Calculated properties

Zr<sub>3</sub>PdZn<sub>8</sub> in Cm, neutral missing Zr atom (V<sub>Zr</sub>) (next to 3 Pd, 12 Zn and 1 Zr), 36-atom host supercell
functional: r2SCAN+SOC
DOS near E<sub>F</sub> (about ±0.4 eV): 0.575 states/eV per atom

D019 MoIr<sub>3</sub>, Ti-for-Ir substitution (Ti<sub>Ir</sub>), 1 out of 18
functional: r2SCAN+SOC
DOS near E<sub>F</sub> (about ±0.4 eV): 0.671 states/eV per atom

FeIr<sub>3</sub> in Pm-3m, Au-for-Fe substitution (Au<sub>Fe</sub>), 1 out of 8
functional: r2SCAN
DOS near E<sub>F</sub> (about ±0.4 eV): 0.953 states/eV per atom
spin polarization ratio near the Fermi energy: 18.52 %
total spin magnetic moment of the cell: 26.26 μ_B
largest local spin magnetic moment μ<sub>spin</sub>: 3.309 μ_B

rock-salt InAs in Fm-3m
functional: PBEsol
remark: doubtful
DOS near E<sub>F</sub> (about ±0.4 eV): 0.550 states/eV per atom

PdNi<sub>2</sub>AuIn<sub>6</sub> in Pm
functional: SCAN
DOS near E<sub>F</sub> (about ±0.4 eV): 0.253 states/eV per atom

Pd<sub>5</sub>Ag<sub>2</sub>Te in I4mm, Se-for-Te substitution (Se<sub>Te</sub>), 1 out of 4
functional: HISS
DOS near E<sub>F</sub> (about ±0.4 eV): 0.259 states/eV per atom

LaIrSiN in P4/nmm
functional: AM05
DOS near E<sub>F</sub> (about ±0.4 eV): 0.333 states/eV per atom

Ca5PdGa2 in Fmmm
functional: OFR2
DOS near E<sub>F</sub> (about ±0.4 eV): 0.754 states/eV per atom

Au<sub>3</sub>Ag<sub>7</sub>In<sub>2</sub> in P3m1, Li-for-Ag substitution (Li<sub>Ag</sub>) (site 1 of 7), 1 out of 28
functional: HSE06
DOS near E<sub>F</sub> (about ±0.4 eV): 0.278 states/eV per atom

TiTe in P4/nmm, neutral C interstitial, 32-atom cell
functional: HSE12s
DOS near E<sub>F</sub> (about ±0.4 eV): 0.504 states/eV per atom

Hf<sub>2</sub>ZrNi<sub>4</sub>Si<sub>4</sub> in C2/m
functional: r2SCAN+rVV10
DOS near E<sub>F</sub> (about ±0.4 eV): 0.342 states/eV per atom

V<sub>2</sub>Se<sub>3</sub> in P2<sub>1</sub>/m
functional: LDA
DOS near E<sub>F</sub> (about ±0.4 eV): 0.768 states/eV per atom